DFT results

PuSi2 (space group #191); DFT-r2SCAN; ε2^inter(0.5 eV): 48; ε2^inter(0.75 eV): 49; ε2^inter(1 eV): 39; ε2^inter(1.25 eV): 33; ε2^inter(1.5 eV): 34; ε2^inter(2 eV): 30
Tl2Hg2PdCl8 (space group C2/m); r²SCAN+rVV10; pressure derivative of the band gap: -56.2 meV/GPa; computed band-gap deformation potential dE_g/d ln V: 1.19 eV; computed aV (lowest direct gap): 1.12 eV; incompressibility K: 21.2 GPa
ThRuGa2 (space group P21/m); DFT-r2SCAN; average Bader charge of Th: 1.56 e; average Bader charge of Ru: -1.10 e; average Bader charge of Ga: -0.23 e
Cl6Co2Cs (space group #12); r²SCAN+U+rVV10; Vzz(Cs): -4.16 ×10²¹ V/m²; EFG asymmetry parameter η at the Cs site: 0.89; Cs NQCC (absolute value): 0.345 MHz; highest nuclear quadrupole resonance frequency of cesium: 0.068 MHz; Vzz(Co): 9.07 ×10²¹ V/m²; EFG asymmetry parameter η at the Co site: 0.05
Ta6VFe (space group I4/mmm); DFT-r2SCAN; slope of ln(magnetic moment) vs. ln(volume): 4.56; incompressibility K: 187 GPa
F8Hg2Rh (space group #2); DFT-r2SCAN; number of electrons in occupied 5d states per Hg atom: 9.9; Hg 5d-band center vs. VBM (occupied states): -4.34 eV; number of electrons in occupied 4d states per Rh atom: 6.6; Rh 4d-band center vs. VBM (occupied states): -3.21 eV; number of electrons in occupied 2p states per F atom: 5.6; F 2p-band center vs. VBM (occupied states): -3.53 eV
Cr2NiIr (space group P4/mmm); DFT-r2SCAN; average volume per atom: 13 Å³ per atom
Ge2La3Pd4Si2 (space group #71); DFT-r2SCAN; second-order elastic constant C44: 35.9 GPa; second-order elastic constant C55: 36.8 GPa; second-order elastic constant C66: 31.3 GPa